The H–vacancy complex in hexagonal rhenium in P6$_{3}$/mmc (vacancies in thermal equilibrium, H$_{2}$ partial pressure of 1 bar, neglecting compound formation) was studied in r2SCAN+rVV10 on rescaled r2SCAN geometries (remark: not checked against measurements), where its common logarithm of the equilibrium H-to-host atom ratio in solid solution at 100 °C equals -44.3, its common logarithm of the equilibrium H-to-host atom ratio in solid solution at 400 °C equals -26.0 and its common logarithm of the equilibrium H-to-host atom ratio in solid solution at 800 °C equals -17.5.
The H–vacancy complex in cubic elemental tantalum in Im$\bar{3}$m (vacancies in thermal equilibrium, H$_{2}$ partial pressure of 1 bar, neglecting compound formation) was studied in r2SCAN+rVV10 on rescaled r2SCAN geometries (remark: not checked against measurements), where its common logarithm of the equilibrium H-to-host atom ratio in solid solution at 100 °C equals -34.1, its common logarithm of the equilibrium H-to-host atom ratio in solid solution at 400 °C equals -19.9 and its common logarithm of the equilibrium H-to-host atom ratio in solid solution at 800 °C equals -13.3.
Within r2SCAN on rescaled RPBE geometries, the H–vacancy complex in cubic cobalt metal in Fm$\bar{3}$m (FM, with equilibrium vacancies, at 1 bar H$_{2}$, compound formation neglected) (remark: not checked against measurements; this functional tends to overestimate metals' moments) is found to have a common logarithm of the equilibrium H-to-host atom ratio in solid solution at 100 °C of -25.9, a common logarithm of the equilibrium H-to-host atom ratio in solid solution at 400 °C of -15.4 and a common logarithm of the equilibrium H-to-host atom ratio in solid solution at 800 °C of -10.5.
Within RPBE on rescaled r2SCAN geometries, the H–vacancy complex in hexagonal hafnium metal in P6$_{3}$/mmc (vacancies in thermal equilibrium, H$_{2}$ partial pressure of 1 bar, neglecting compound formation) (remark: not checked against measurements) is found to have a common logarithm of the equilibrium H-to-host atom ratio in solid solution at 100 °C of -24.7, a common logarithm of the equilibrium H-to-host atom ratio in solid solution at 400 °C of -14.9 and a common logarithm of the equilibrium H-to-host atom ratio in solid solution at 800 °C of -10.3.
The H interstitial in trigonal niobium subnitride in P$\bar{3}$1m (at 1 bar H$_{2}$, assuming no compound formation) was studied in PBEsol on rescaled r2SCAN geometries (remark: not checked against measurements), where its common logarithm of the equilibrium H-to-host atom ratio in solid solution at 800 °C equals -2.5.
The H interstitial in hexagonal zirconium boride in P6/mmm (at 1 bar H$_{2}$, assuming no compound formation) was studied in r2SCAN+rVV10 on rescaled r2SCAN geometries (remark: not checked against measurements), where its common logarithm of the equilibrium H-to-host atom ratio in solid solution at 100 °C equals -23.4, its common logarithm of the equilibrium H-to-host atom ratio in solid solution at 400 °C equals -14.6 and its common logarithm of the equilibrium H-to-host atom ratio in solid solution at 800 °C equals -10.5.
Interstitial H in Au in Fm-3m (under 1 bar of H2, if no compound forms) was studied in r2SCAN+rVV10 on rescaled r2SCAN geometries, where its common logarithm of the equilibrium H-to-host atom ratio in solid solution at 100 °C equals -14.4, its common logarithm of the equilibrium H-to-host atom ratio in solid solution at 400 °C equals -9.1 and its common logarithm of the equilibrium H-to-host atom ratio in solid solution at 800 °C equals -6.5.